compound & space group & case & method & remark & result \\
\hline
bare C54-TiSi2(001) & - & reaction Si(nPr)(OMe)3 → Si(nPr)(OMe)2* + OMe* (Si(nPr)(OMe)3 = trimethoxy(propyl)silane), 1.57 nm² cell & r²SCAN+rVV10 & this method missed its lab check on barriers; a lower, reacted state exists; includes a rearrangement of the surface; the slab has a lower form & transition-state energy relative to the adsorbed state 0.21 eV \\
Ir cluster with 5 atoms on Cu(100) & - & lowest-energy structure found, unreacted with the surface & r²SCAN+rVV10 & this method missed its lab check; a larger cell may hold a lower, longer shape; rests on an intact structure that is metastable against reacting with the surface & fragmentation energy into adsorbed clusters of 3 and 2 atoms 1.54 eV \\
amorphous In-Ga-Zn oxide (In:Ga:Zn = 5:1:6) & - & metal atom (of those within 4 Å) whose 1s level changes most at interstitial H (charge +1) & r2SCAN & such values missed their lab check; a learned potential made the glass; some sites include a lasting rearrangement of the glass & site-averaged magnitude of the ⁶⁷Zn NMR quadrupolar coupling C_Q (8 such Zn sites) 22.0 MHz; minimum magnitude of the ⁶⁷Zn quadrupolar coupling constant C_Q over 8 sites where that atom is Zn 13.0 MHz; ⁶⁷Zn NMR quadrupolar coupling magnitude abs(C_Q), highest of 8 Zn sites 31.0 MHz; 1σ spread in the magnitude of C_Q(⁶⁷Zn) across 8 Zn sites 6.4 MHz \\
gas-phase negative ion formation via e⁻ + VCl$_{3}$(SH) → VCl$_{2}$(SH)⁻ + Cl & - & - & PBE0-D3(BJ)//ωB97X-D3(BJ) & not checked against measurements & thermodynamic threshold energy at 0 K 0.56 eV \\
monoclinic HfO$_{2}$ & P2$_{1}$/c & point defect Se$_{O}$, O site type: 3 × Hf at mean 2.08 Å, spin polarization 0 μB at q = 0 and 1 μB at q = -1 & HSE06 & such energies were too low in their lab check & vertical photoionisation energy for electron release from charge state -1 1.09 eV \\
gas-phase reaction InCl2(NHtBu) → InCl2 + NHtBu & - & - & a collision-limit estimate on PBE0-D3(BJ) & not checked against measurements & upper-bound log10 k(p→∞) at 200 °C, with k in s⁻¹ -8.2; upper-bound log10 k(p→∞) at 300 °C, with k in s⁻¹ -3.3; upper-bound log10 k(p→∞) at 400 °C, with k in s⁻¹ 0.1 \\
Hdmpd adsorbed on Ru(0001) & - & Hdmpd: 2,4-dimethyl-1,3-pentadiene & rev-vdW-DF2 & - & ΔE$_{ZPE}$ upon adsorption -0.08 eV; q$_{ads}$ (Bader) -0.46 e; change in work function due to adsorption of one adsorbate per 1.02 nm² -1.16 eV; top harmonic vibrational frequency of the adsorbed species 3038 1/cm \\
amorphous Al$_{2}$O$_{3}$ with 7.2×10¹⁴ OH/cm² & - & reaction O-H* + Mo(PhEt)2 → O-Mo(PhEt)(PhEt·H)* (Mo(PhEt)2 = bis(ethylbenzene)molybdenum) at a full inhibitor layer of bis(dimethylamino)dimethylsilane (bound by SiMe2(NMe2)2 + H* → SiC4H12N* + C2H7N; 1.8 per nm²), less one molecule per cell,, supercell area of 1.11 nm² & r²SCAN+rVV10 & an unconfirmed saddle; one patch of a glass that a learned potential made; the slab has a lower form & H–C distance of the forming or breaking bond in the activated complex 1.38 Å; Mo–O distance of the forming or breaking bond in the activated complex 2.08 Å; O–H distance of the forming or breaking bond in the activated complex 1.25 Å; Mo–C distance of the forming or breaking bond in the activated complex 3.17 Å \\
ZnO (zinc oxide) & - & point defect N$_{i}$, charge 0, Cs symmetry, atom: the defect's N, with 1 O and 2 Zn as neighbours & r2SCAN & - & largest eigenvalue of the on-site force-constant matrix (all other atoms held fixed) 36.6 eV/Å²; intermediate principal value of the onsite force-constant tensor Φ$_{ii}$ (all other atoms clamped) 22.0 eV/Å²; smallest eigenvalue of the on-site force-constant matrix with all other atoms held fixed 2.74 eV/Å² \\
H$_{2}$O* + I* → HI* + OH* on Ir(111) & - & - & harmonic transition-state theory on optB88-vdW//rev-vdW-DF2 & the same calculation in rev-vdW-DF2 missed its lab check on barriers & base-10 logarithm of the per-site forward rate constant in s⁻¹ at 200 °C and unit coverages -7.9; base-10 logarithm of the per-site forward rate constant in s⁻¹ at 300 °C and unit coverages -4.5; base-10 logarithm of the per-site forward rate constant in s⁻¹ at 400 °C and unit coverages -2.0; log10 of the backward rate constant in site⁻¹ s⁻¹ at 300 °C and unit coverages 11.8 \\
gaseous RuBr(CO)2⁺ & - & singlet, cation of: bromodicarbonylruthenium & ωB97X-D3(BJ) & - & zero-point energy 0.497 eV; smallest harmonic wavenumber 78 1/cm; maximum harmonic vibrational wavenumber 2275 1/cm \\
the reaction Hacac* → acac* + H* on Al-terminated RuAl(100) & - & Hacac: acetylacetone (enol), acac: acetylacetonate & rev-vdW-DF2 & - & breaking O-H bond distance at the TS 1.18 Å; imaginary frequency of the transition state (magnitude, rigid slab) 1040 1/cm; net adsorbate charge at the transition state from Bader analysis -2.06 e; ZPE(TS) − ZPE(reactant state) -0.14 eV \\
amorphous InGaZnO4 (cooled at 270 K/ps) & - & O atom (bonded to 1 In and 2 Ga at 1.83 to 2.07 Å), defect-free, quenched sample 5 & r2SCAN & such values missed their lab check; a learned potential made the glass & ¹⁷O quadrupolar coupling constant C_Q 4.52 MHz; quadrupolar asymmetry 0.52 \\
Si_Ga with added H near the a-Al$_{2}$O$_{3}$/a-InGa$_{3}$Zn$_{2}$O$_{8}$ interface & - & 2.0 Å deep in a-InGa$_{3}$Zn$_{2}$O$_{8}$, measured from interface 1 & HISS & one site in one model; shallow levels aren't counted; the passivant doesn't stay bonded at the defect; includes a wider rearrangement of the stack; its depth differs with its charge & stable charge state q at E$_{F}$ = E$_{V}$ (amorphous InGa$_{3}$Zn$_{2}$O$_{8}$) 2 e; stable charge state with the Fermi level at the conduction band minimum of a-InGa$_{3}$Zn$_{2}$O$_{8}$ 0.00 e \\
RhTe & P63/mmc & - & RPBE & not checked against measurements & square of the intraband plasma energy along the a axis 27.7 eV²; square of the intraband plasma energy along the c axis 42.1 eV² \\
reaction 13/2 Mo(s) + CH3CH(CH3)OH(g) → 3 Mo2C(s) + 1/2 MoO2(s) + 4 H2(g) & - & - & rev-vdW-DF2 & not checked against measurements & ΔE$_{elec}$ of reaction -1.43 eV; Gibbs free energy of reaction at 200 °C and 1 bar partial pressure of each gas -3.79 eV; Gibbs free energy of reaction at 300 °C and 1 bar partial pressure of each gas -4.09 eV; Gibbs free energy of reaction at 400 °C and 1 bar partial pressure of each gas -4.41 eV \\
single O-for-Mo substitution 4.6 Å deep in the Mo/Si-terminated (110) slab of tetragonal MoSi$_{2}$ & - & off-site relaxation of O & rev-vdW-DF2 & this method missed its lab check on pure metals & E$_{sub}$ (O from H$_{2}$O(g) − H$_{2}$(g), Mo to Mo(s)) 3.71 eV \\
isolated Cd⁰–Hg⁰ atom pair & - & lowest potential curve found, separated-atom asymptote set to zero & scalar-relativistic Hartree-Fock & not checked against measurements & interaction energy at a separation of 0.4 Å 8453.8 eV; interaction energy at a separation of 0.45 Å 5900.9 eV; interaction energy at a separation of 0.5 Å 4257.0 eV; interaction energy at a separation of 0.6 Å 2379.3 eV; interaction energy at a separation of 0.7 Å 1377.7 eV; interaction energy at a separation of 0.8 Å 819.5 eV \\
2H-MoSe$_{2}$ & P6$_{3}$/mmc & point defect P$_{Mo}$, each chemical potential set to the energy per atom of the pure element & HSE06 & a hybrid suits this metal reservoir poorly; not checked against measurements & defect formation enthalpy with the Fermi energy at midgap 4.49 eV; energetically most favorable charge state, Fermi level halfway between VBM and CBM -1 e; defect formation energy at the valence band maximum (q = +1) 4.73 eV; defect formation energy at the valence band maximum (q = 0) 4.73 eV; defect formation energy at the valence band maximum (q = -1) 5.19 eV \\
LaOs2Si2 & I4/mmm & - & PBEsol + Boltzmann transport & the same calculation in r2SCAN missed its lab check & electron mean free path λ along a at 295 K, from the ρλ product and the phonon-limited resistivity 8.10 nm; λ$_{c}$ at 295 K, electron mean free path from (ρλ)_c/ρ$_{ph}$,c 8.59 nm; electron mean free path along [100], weighted by contribution to the current, at 295 K 8.66 nm; current-weighted electron MFP along c at 295 K 9.19 nm \\
reaction SeH(SH)(g) + e⁻ → SeH⁻(g) + SH(g) & - & - & ωB97M-V//ωB97X-D3(BJ) & not checked against measurements & thermodynamic threshold energy at 0 K 0.25 eV \\
gas-phase reaction WFCl5 → WFCl4 + Cl & - & - & a collision-limit estimate on PBE0-D3(BJ) & not checked against measurements & upper-bound log10 k(p→∞) at 200 °C, with k in s⁻¹ -6.8; upper-bound log10 k(p→∞) at 300 °C, with k in s⁻¹ -2.6; upper-bound log10 k(p→∞) at 400 °C, with k in s⁻¹ 0.4 \\
reaction CoF(CO)(g) + e⁻ → CoF⁻(g) + CO⁺(g) + e⁻ & - & - & PBE0-D3(BJ)//ωB97X-D3(BJ) & not checked against measurements & thermodynamic threshold energy at 0 K 14.54 eV \\
a-SiO$_{2}$ (OH coverage 4.1 nm⁻²) after O-H(surf) + Ru(PhEt)(Et-chd)(g) → O-Ru(PhEt)(Et-chd·H)(surf) & - & reaction Ru(PhEt)(Et-chd·H)* + H2 → Ru(Et-chd·H)(H2)* + PhEt, supercell area of 1.45 nm² & r²SCAN+rVV10 & not checked against measurements; one patch of a glass that a learned potential made; the precursor's own reaction is doubtful; the slab has a lower form & reaction energy from the separated reactants to the separated products 1.36 eV \\
the reaction PtCl(CO)2* → PtCl(CO)* + CO* on Si-terminated PtSi(011) (axes b < a < c) & - & - & optB88-vdW//rev-vdW-DF2 & the same calculation in rev-vdW-DF2 missed its lab check; a bond is so stretched that an adsorbate may be little more than its pieces; the barrier may be too low, as DFT didn't follow the whole path & forward activation barrier from the adsorbed reactant 0.52 eV \\
gas-phase reaction WF5(SMe) → WF5 + SMe & - & - & PBE0-D3(BJ) & not checked against measurements & bond dissociation enthalpy, ΔH_298 228.3 kJ mol⁻¹; reaction entropy at 298 K and 1 bar 185 J/(mol K) \\
monoclinic Ga$_{2}$O$_{3}$ & - & nearest-neighbor V$_{Ga}$–Si$_{Ga}$ pair, charge -1, spin 1/2, on the Ga site with 4 O at a mean 1.84 Å and the Ga site with 4 O at a mean 1.84 Å, about Cs symmetry, nucleus: Ga with 4 O at 1.83 to 1.87 Å, 4.14 Å from the atom with the most spin, mean of 2 alike & DD-PBE0 on HSE06 geometries & this charge is never the stable one; the sign means little, as η is near 1 & e²qQ/h for ⁶⁹Ga 16.3 MHz \\
Al(CH$_{2}$CHCH$_{2}$)(N(CH$_{3}$)$_{2}$)/IrAl(110) (Al/Ir termination) & - & - & r²SCAN+rVV10//rev-vdW-DF2 & the same calculation in rev-vdW-DF2 missed its lab check & E$_{form}$ using solid Al and CH$_{4}$, NH$_{3}$ and H$_{2}$ gases as references 2.26 eV \\
C overlayer of adatoms on Al-terminated NiAl(100) & - & A = 1.0 nm² & optB88-vdW//rev-vdW-DF2 & not checked against measurements & average formation energy per adsorbate at a coverage of 1.0 nm⁻², relative to gas-phase CH$_{4}$ and H$_{2}$ 0.96 eV; average formation energy per adsorbate at a coverage of 4.0 nm⁻², relative to gas-phase CH$_{4}$ and H$_{2}$ 1.27 eV; average formation energy per adsorbate at a coverage of 6.0 nm⁻², relative to gas-phase CH$_{4}$ and H$_{2}$ 1.49 eV; average formation energy per adsorbate at a coverage of 8.0 nm⁻², relative to gas-phase CH$_{4}$ and H$_{2}$ 1.58 eV; average formation energy per adsorbate at a coverage of 12.1 nm⁻², relative to gas-phase CH$_{4}$ and H$_{2}$ 2.18 eV \\
ZrSiO$_{4}$ & I4$_{1}$/amd & point defect V$_{Si}$, charge -3, spin 1/2, about Cs symmetry, nucleus: Zr with 8 O at 1.91 to 2.37 Å, 4.52 Å from the atom with the most spin & r²SCAN on HSE06 geometries & this charge is never the stable one; the sign means little, as η is near 1 & ⁹¹Zr nuclear quadrupole coupling constant (NQCC) -43.3 MHz \\
amorphous Si3N4 with 4.3 NH2 and 4.3 NH per nm² & - & Cl atom (bonded to Cl; accepting an H bond from N) of intact adsorbed Cl2, coverage 0.86 per nm² & r²SCAN on r²SCAN+rVV10 geometries & one small patch, and a learned potential made the glass; the surface is metastable, as it has a lower form; less sure, as electrons probably drifted into a level that the hole pulls down & net Bader charge of the core-ionized chlorine atom, core-hole charge included 0.13 e; Bader electron gain ΔN of the adsorbate in response to core ionization (overestimates the transferred charge) 0.43 \\
MoOCl$_{3}$* + Al* → MoOCl$_{2}$* + AlCl* on Mo(110) & - & - & rev-vdW-DF2 & the saddle is mainly another motion than the bond's breaking; further bonds break past the saddle & breaking Mo-Cl bond distance at the TS 2.56 Å; TS Cl···Al distance (bond formation) 3.08 Å; imaginary frequency of the transition state (magnitude, rigid slab) 83 1/cm; net adsorbate charge at the transition state from Bader analysis -1.66 e; ZPE(TS) − ZPE(reactant state) -0.02 eV \\